Simulation summary

formula; system; theory; remark; result
thermal atomic layer deposition of molybdenum on Mo(110) from molybdenum acetylacetonate (Mo(acac)3) and N2O; doses: 10 Pa for 2 s then 100 Pa for 10 s, with 5 s purges, acac: acetylacetonate; a mean-field microkinetic model on r2SCAN+rVV10//rev-vdW-DF2 (worse than guessing on published processes); "this model missed its lab check; the precursor already loosens a ligand as it lands; the model has no sink for the precursor's carbon, so any that stays limits growth; saturation is unsure, as dense layers rebuild the surface; no growth of Mo, with solid MoO2 favoured; that may be false, as this functional puts deposition too far uphill"; "net Mo gain per ALD cycle at a substrate temperature of 100 °C 0.00 atoms/nm²; net Mo gain per ALD cycle at a substrate temperature of 200 °C 0.00 atoms/nm²; net Mo gain per ALD cycle at a substrate temperature of 300 °C 0.00 atoms/nm²; net Mo gain per ALD cycle at a substrate temperature of 400 °C 0.00 atoms/nm²"
thermal ALD of MoSi2 on Si-terminated tetragonal MoSi2(112) using MoO2Br2, SiCl4 and H2 in sequence; doses: 10 Pa for 2 s then 100 Pa for 10 s then 100 Pa for 10 s, with 5 s purges; a mean-field microkinetic model on RPBE//rev-vdW-DF2 (worse than guessing on published processes); "this model missed its lab check; some by-products' volatility is assumed; saturation is unsure, as dense layers rebuild the surface; no growth of MoSi2, with solid SiO2 favoured; that may be false, as this functional puts deposition too far uphill; not yet steady"; "net Mo gain per ALD cycle at a substrate temperature of 100 °C 0.010 atoms/nm²; net Si gain per ALD cycle at a substrate temperature of 100 °C -0.0067 atoms/nm²; net Mo gain per ALD cycle at a substrate temperature of 400 °C -0.0064 atoms/nm²; net Si gain per ALD cycle at a substrate temperature of 400 °C -0.014 atoms/nm²"
thermal ALD cycle MoF6 → purge → SiHCl3 → purge → H2 → purge for Mo3Si on the Si-terminated (110) surface of Mo3Si; doses: 10 Pa for 2 s then 100 Pa for 10 s then 100 Pa for 10 s, with 5 s purges; a mean-field microkinetic model on rev-vdW-DF2 (worse than guessing on published processes); "this model missed its lab check; some by-products' volatility is assumed; saturation is unsure, as dense layers rebuild the surface; self-limited growth, off the film's composition; the amount may depend on the film's assumed reach"; "net Mo gain per ALD cycle at a substrate temperature of 400 °C 8.1 atoms/nm²; net Si gain per ALD cycle at a substrate temperature of 400 °C 15 atoms/nm²"